DFT results

Crystal; Case; Method; Remark; Result
hydroxylated m-HfO₂(1̄11) with terminal and bridging OH coverages of 2.3 and 2.3 nm⁻²; "Cl atom (bonded to Sn, and to Hf of the surface; Cl-Sn 2.37 Å, Cl-surface Hf 2.92 Å) of intact adsorbed SnCl4, adsorbed at an areal density of 0.76/nm²"; PBEsol ΔSCF on r2SCAN+rVV10 geometries; "not checked against measurements; a bond of the surface opens"; Cl 2p3/2 binding energy minus that of Cl bonded to Sn in gaseous SnCl₄ -1.64 eV
α-cristobalite SiO2(101) with 4.9 single silanols per nm²; "Cl atom (in Cl2HOV; bonded to V; one of 2 alike) of the adsorbed product of the step O-VCl3* + H2O + H2O → O-VCl2(OH)* + HCl + H2O (earlier: VCl4 binds at O-H and loses Cl as HCl), coverage 0.61 per nm²"; HSE06 ΔSCF on r2SCAN+rVV10 geometries; "not checked against measurements; the product may have lower forms"; Cl 2p3/2 binding energy minus that of Cl bonded to H in gaseous HCl -2.84 eV
(2×2) adatom and rest-atom reconstruction of bare Si(111); "Cl atom (in ClMoO2; bonded to Mo) of reacted MoO2Cl2 (split into ClMoO2 (on Si) and Cl (on Si)), adsorbed at an areal density of 0.65/nm²"; PBEsol ΔSCF on r2SCAN+rVV10 geometries; "not checked against measurements; the real surface's full reconstruction is left out; other products may be lower"; Cl 2p3/2 binding energy minus that of Cl bonded to Mo in gaseous MoO₂Cl₂ -3.06 eV
bare, unpassivated amorphous Al₂O₃; "Cl atom (bonded to Zr, and to Al of the surface; one of 2 alike) of intact adsorbed ZrCl4, adsorbed at an areal density of 0.90/nm²"; PBEsol ΔSCF on r2SCAN+rVV10 geometries; "not checked against measurements; one small patch, and a learned potential made the glass; at best metastable, as a reacted form is lower"; Cl 2p3/2 binding energy minus that of Cl bonded to Zr in gaseous ZrCl₄ -0.67 eV
Ir(111) surface with a 1/4 ML (2×2) oxygen overlayer in fcc hollow sites; Cl atom (bonded to Si, and to Ir of the surface) of intact adsorbed SiMeCl3, adsorbed at an areal density of 0.98/nm²; r2SCAN ΔSCF on r2SCAN+rVV10 geometries; "not checked against measurements; at best metastable, as a reacted form is lower"; "core-level Cl 2p3/2 binding-energy shift (relative to Cl bonded to Si in gaseous SiMeCl3, after adding the adsorbate-free surface's work function) -1.02 eV; initial-state part of the Cl 2p3/2 shift (relative to Cl bonded to Si in gaseous SiMeCl3, after adding the adsorbate-free surface's work function) 1.45 eV; final-state (screening) part of the Cl 2p3/2 shift (relative to Cl bonded to Si in gaseous SiMeCl3, after adding the adsorbate-free surface's work function) -2.47 eV"